Calculations on the (K_i + C_O) complex in α-quartz silicon dioxide (charge -1, atom: C with 3 Si at 1.75 to 1.76 Å, part of the defect) with r2SCAN ΔSCF (remark: such values missed their lab check) yield a C 1s XPS chemical shift vs. C on the Si site (q = 0) of -11.40 eV, an initial-state C 1s binding-energy shift with respect to the C_Si defect with charge 0 of -10.27 eV and a core-hole screening contribution to the C 1s binding-energy shift with respect to substitutional C_Si with charge 0 of -1.13 eV. With r²SCAN, we obtain for a Zn atom (bonded to 4 O; 3.69 Å from the defect) at interstitial H (charge -1; as H on metal; nearest metals Zn at 1.7 Å, Zn at 1.8 Å, Zn at 2.8 Å, Zn at 3.1 Å and In at 3.5 Å) in amorphous In-Zn-O with In:Zn = 1:1 (remark: not checked against measurements; a learned potential made the glass; usually not the lowest form at this charge; without the cell's charged background, about 0.2 eV higher per unit of positive charge; with the core hole its sign may differ) a Zn 1s binding energy shift without final-state effects, relative to the Zn average in the defect-free film of 0.00 eV and an initial-state chemical shift of the Zn 1s XPS binding energy from the same atom's defect-free value of 0.02 eV. With r2SCAN+rVV10, we obtain for the band of the O-H stretch of OH bonded to Hf (one mode per cell) at the reacting site before the step O-H* + MoO2Cl2 → O-MoO2Cl* + HCl on amorphous HfO2 with 6.7 OH per nm² (1.2 nm² cell) (remark: such values missed their lab check in r2SCAN+rVV10; one small patch, and a learned potential made the glass) a vibrational frequency in the harmonic approximation of 3841 cm^-1, an anharmonic wavenumber ν̃_anh (Morse approximation) of 3654 cm^-1 and an ω_harm (D in place of H) of 2797 cm^-1. Calculations on an O atom (in CHO2; bonded to C, and to 2 La of the surface) of reacted HCOOH (split into CHO2 (on La) and H (on O)) on pristine (0001) facet of hexagonal-phase La2O3 (adsorption density 0.83 nm⁻²) with r2SCAN ΔSCF on r2SCAN+rVV10 geometries (remark: not checked against measurements; other products may be lower) yield an initial-state contribution to the O 1s core-level shift relative to O bonded to C in gas-phase HCOOH of -0.55 eV. Calculations on Co(iPr-amd)2 adsorbed on Si-terminated CoSi2(111) precovered with 6.1 Co per nm² (1.49 nm² cell, iPr-amd: N,N'-diisopropylacetamidinate) with rev-vdW-DF2 (remark: the program warned about an electronic state) yield a minimum bond length from adsorbed-species cobalt to surface silicon of 2.24 Å, a shortest adsorbate-surface Co-Co bond length of 2.38 Å, a minimum bond length from adsorbed-species nitrogen to surface cobalt of 1.94 Å, a minimum bond length from adsorbed-species nitrogen to surface silicon of 1.94 Å, a longest C–C bond in the adsorbed species of 1.54 Å and a maximum C-N bond length within the adsorbate of 1.51 Å. Calculations on the reaction Ru(PhEt)(chd)* → Ru(chd)* + PhEt* on Ru(10-15) precovered with 5.9 NH per nm² (1.69 nm² cell, PhEt: ethylbenzene, chd: 1,3-cyclohexadiene) with optB88-vdW//rev-vdW-DF2 (remark: the same calculation in rev-vdW-DF2 missed its lab check on clean surfaces' barriers; the layer rearranges into a higher form than its reference, and a lower one may exist; the search may have missed a lower arrangement of the layer; the clean surface's value is doubtful) yield a ΔΔE_TS (covered − clean, each vs. gas phase) of 2.81 eV. With r²SCAN, we obtain for mode I cleavage on (10-11) in LN (No. 161) (LiNbO3-type, corrugated cut, interdigitation depth 0.60 Å, O outermost on each side) (remark: this cut was chosen for its relaxed work, and a flat one may break fewer bonds; on a k-mesh that may miss the band edges) a calculated band gap at a rigid opening of 1.05 Å of 2.67 eV, a calculated band gap at a rigid opening of 1.4 Å of 2.46 eV, a calculated band gap at a rigid opening of 1.9 Å of 2.08 eV, a calculated band gap at a rigid opening of 2.6 Å of 1.73 eV and a calculated band gap at a rigid opening of 3.6 Å of 1.40 eV. With HSE06 on r2SCAN geometries, we obtain for the O atom (of those within 4 Å) whose 1s level changes most at an O vacancy (charge 0) in low-density non-crystalline InGaZnO4 (mass density 5.24 g/cm³) (remark: such values missed their lab check; a learned potential made the glass; some sites aren't minima in HSE06; some sites include a lasting rearrangement of the glass) a mean magnitude of the nuclear quadrupole coupling constant C_Q of ¹⁷O over the 8 sites bonded to 1 In, 1 Ga and 1 Zn of 4.79 MHz. With r2SCAN ΔSCF, we obtain for the (Be_Ga + Al_Ga) complex in beta-gallia (charge -1, on the Ga site with 6 O at 1.94 to 2.07 Å and the Ga site with 4 O at 1.84 to 1.87 Å, atom: Be with 4 O at 1.64 to 1.84 Å, part of the defect) (remark: such values missed their lab check, which had only other elements; functionals differ on Be's initial-state shifts) an initial-state Be 1s binding-energy shift with respect to the Be_Ga defect with charge -1 of 0.02 eV and a core-hole screening contribution to the Be 1s binding-energy shift with respect to substitutional Be_Ga with charge -1 of 0.01 eV. With r²SCAN, we obtain for an O atom (bonded to 3 Ga; 2.19 Å from the defect) at an O vacancy (charge +2; the missing O was bonded to 3 Ga; nearest metals Ga at 1.9 Å, Ga at 2.1 Å, Ga at 2.4 Å, Ga at 3.1 Å and In at 3.3 Å) in amorphous In-Ga oxide (In:Ga = 1:2) (remark: not checked against measurements; a learned potential made the glass; without the cell's charged background, about 0.2 eV higher per unit of positive charge; with the core hole its sign may differ) an O 1s binding energy shift without final-state effects, relative to the O average in the defect-free film of 0.95 eV and an initial-state chemical shift of the O 1s XPS binding energy from the same atom's defect-free value of 0.73 eV. With r2SCAN on r2SCAN+rVV10 geometries, we obtain for an O atom (in C5H7O2; bonded to C, and to Rh of the surface) of the adsorbed product of the step Cu(acac)2 → Cu(acac)* + acac* on bare (111)-oriented rhodium surface (adsorption density 1.01 nm⁻²) (remark: the product may have lower forms) a ground-state q_Bader(O) of -1.10 e, an atoms-in-molecules (AIM) charge on O with the core vacancy present and its charge counted of -0.71 e and an extra electrons in the adsorbate's Bader volumes with the core hole relative to the ground state (overestimate of charge transfer) of 0.76. With r2SCAN+rVV10, we obtain for the etch step HCl(g) → Cl (on 1 Al) + H (on 1 O), with the surface's O-Al and O-Al parted (HCl splitting its H-Cl bond, starting over Al and O) on a-Al2O3 with a surface fluorine concentration of 7.2 at./nm² (in-plane cell area of 1.11 nm²) (remark: a surface atom is also pulled from its site; one patch of a glass that a learned potential made; the surface is metastable, as it has a lower form) a change in outward dipole moment per cell from the initial surface to the adsorbed products of -0.09 e Å. Calculations on an O atom (bonded to 1 In and 2 Zn at 1.91 to 2.12 Å) in amorphous In-Ga-Zn oxide (In:Ga:Zn = 4:1:1) (defect-free, quenched sample 6) with r²SCAN (remark: such values missed their lab check; a learned potential made the glass) yield a ¹⁷O NMR quadrupolar coupling parameter C_Q of 5.21 MHz and an EFG asymmetry parameter η of 0.16. Calculations on the (Ti_Al + Mg_Al) complex in aluminium nitride (charge +1, spin 1/2, about Cs symmetry, nucleus: N with 3 Al at 1.91 Å and 1 Mg at 2.21 Å, with the most spin) with r2SCAN on HSE06 geometries (remark: in a test radical the isotropic part was over 25% off the all-electron value) yield an isotropic ¹⁴N hfcc of 30.1 MHz and an axial part b of the ¹⁴N hyperfine interaction (A∥ = a_iso + 2b) of 26.0 MHz. Calculations on Be (P63/mmc) (in tension along [0001], other stresses relaxed) with r²SCAN yield a shortest interatomic distance d(Be–Be) at the highest stress for pairs that were neighbours before straining of 2.23 Å and a largest separation of initially neighboring beryllium atoms at the highest stress reached of 2.46 Å. With r²SCAN, we obtain for Ge on Zr's site next to Ti on Zr's site in monoclinic ZrO2 (P21/c) (in its lowest form at each charge) (remark: the pair may not be bound; not checked against measurements) a ΔV_rel (q = -3, E_F = E_V) of 11.6 Å^3 and a relaxation volume at charge -3, Fermi level at the bottom of the conduction band of 11.3 Å^3. With LAK on r2SCAN geometries, we obtain for an O atom (bonded to 2 In and 2 Zn; 3.02 Å from the defect) at interstitial H (charge +1; as a hydroxyl; nearest metals Zn at 2.4 Å, Zn at 2.5 Å, In at 2.6 Å, Zn at 2.6 Å and Zn at 3.0 Å) in amorphous In-Zn-O with In:Zn = 2:1 (remark: such values missed their lab check; a learned potential made the glass) a ¹⁷O NMR quadrupolar coupling parameter C_Q of -2.02 MHz. Calculations on Ta dopant on the Si lattice site at the Shockley partial with 90° between its line and Burgers vector in elemental silicon (No. 227) (Burgers vector 1/6⟨112⟩, line along ⟨110⟩, glide plane (111), core structure: glide set, with the double-period reconstruction, one defect per 15.4 Å of line) with HSE06 on r2SCAN geometries (remark: the same calculation in r2SCAN missed its lab check) yield a segregation energy to the dislocation for charge state 0, sign chosen so that positive means attraction of 1.39 eV, a segregation energy to the dislocation for charge state +1, sign chosen so that positive means attraction of 1.37 eV and a segregation energy to the dislocation for charge state -1, sign chosen so that positive means attraction of 1.42 eV. Calculations on the reaction CH2CHCH2* → CH2CHCH* + H* on Ni-terminated δ-Ni2Si(100) (axes b < a < c) precovered with 11.5 Si per nm² (1.05 nm² cell) with harmonic transition-state theory on r2SCAN+rVV10//rev-vdW-DF2 (remark: the same calculation in rev-vdW-DF2 missed its lab check on clean surfaces' barriers; the surface itself rearranges; the layer rearranges into a higher form than its reference, and a lower one may exist; the barrier may be too high, as the path starts above the reactants' lowest state) yield a log10 of the reverse reaction rate per site in s⁻¹ at unit coverages and 300 °C of 2.4. Calculations on the surface reaction Zn(C2H5)Cl_ads → ZnCl_ads + C2H5_ads over Ir(111) with RPBE//rev-vdW-DF2 yield an E_a,app (from the gas-phase reactant) of 0.13 eV. With r2SCAN on HSE06 geometries, we obtain for the (V_Ga + Be_Ga) complex in gallium(III) nitride (q = -1, S = 3/2, approximately C1 symmetry) a total spin population on the Be atoms of -0.01 electrons, a total spin population on the Ga atoms of -0.05 electrons and a total spin population on the N atoms of 3.05 electrons. Calculations on an O atom (bonded to 4 In at 2.11 to 2.39 Å) in In-Ga-Zn oxide (amorphous, 10:1:1 metal atomic ratio) (non-defective cell, melt-quench realization 5) with HSE06 on r2SCAN geometries (remark: such values missed their lab check; a learned potential made the glass) yield a ¹⁷O NMR quadrupolar coupling parameter C_Q of 4.40 MHz. With HSE06 on r2SCAN geometries, we obtain for an O atom (bonded to 1 In and 3 Ga at 1.84 to 2.43 Å) in In-Ga-Zn oxide (amorphous, 2:3:1 metal atomic ratio) (non-defective cell, melt-quench realization 6) (remark: such values missed their lab check; a learned potential made the glass) a ¹⁷O NMR quadrupolar coupling parameter C_Q of -3.34 MHz. Calculations on an O atom (bonded to 4 Zn at 1.91 to 2.01 Å) in amorphous Ga-Zn-O with Ga:Zn = 1:2 (non-defective cell, melt-quench realization 4) with r²SCAN (remark: such values missed their lab check; a learned potential made the glass; the sign means little, as η is near 1) yield a ¹⁷O NMR quadrupolar coupling parameter C_Q of -1.71 MHz and an EFG asymmetry parameter η of 0.98.